rearranged F-containing amorphous Al2O3 after replacement of 3.6 O/nm² with 2 F each, cell area 1.11 nm² by HSE06//r²SCAN+rVV10 (remark: a rebuilt layer, which a real surface needn't reach; one patch of a glass that a learned potential made) => shift of the vacuum level from the unmodified surface (against the potential deep in the slab) 0.33 eV
structurally rearranged NH2- and NH-functionalized amorphous Si3N4 with fluorine in place of 3.4 NH2 groups per square nanometer, cell area 1.16 nm² by RPBE//r²SCAN+rVV10 (remark: one patch of a glass that a learned potential made) => shift of the vacuum level from the unmodified surface (against the potential deep in the slab) 1.30 eV
Si(100)-(2×1):H (one H on each dimer atom) with 1.7 H per nm² replaced by I, cell area 1.18 nm² by RPBE//r²SCAN+rVV10 (remark: r2SCAN+rVV10 missed its lab check on level shifts) => shift of the vacuum level from the unmodified surface (against the potential deep in the slab) 0.32 eV
α-cristobalite SiO2(101) carrying 4.9 Q3 silanols per nm², with 1.2 OH per nm² exchanged for Cl, cell area 1.63 nm² by rev-vdW-DF2//r²SCAN+rVV10 => shift of the vacuum level from the unmodified surface (against the potential deep in the slab) 0.13 eV
Cl-covered GaAs(110) at a coverage of 11.8 Cl atoms/nm², starting from the clean surface, cell area 1.35 nm² by HSE06//r²SCAN+rVV10 (remark: a rebuilt layer, which a real surface needn't reach; r2SCAN+rVV10 missed its lab check on level shifts) => shift of the vacuum level from the unmodified surface (against the potential deep in the slab) 1.37 eV
initially adsorbate-free monoclinic HfO2(001) (restructured, HF uptake of 17.1 molecules nm⁻²), cell area 1.05 nm² by r²SCAN+rVV10 (remark: a rebuilt layer, which a real surface needn't reach) => shift of the vacuum level from the unmodified surface (against the potential deep in the slab) -1.11 eV
initially clean bixbyite In2O3(111) after adsorption of 3.4 HBr/nm², cell area 1.78 nm² by RPBE//r²SCAN+rVV10 => shift of the vacuum level from the unmodified surface (against the potential deep in the slab) 0.88 eV
restructured bare (010) surface of β-Ga2O3 following adsorption of 10.2 molecules of HF per square nanometer, cell area 1.37 nm² by r²SCAN+rVV10 (remark: a rebuilt layer, which a real surface needn't reach) => shift of the vacuum level from the unmodified surface (against the potential deep in the slab) -0.38 eV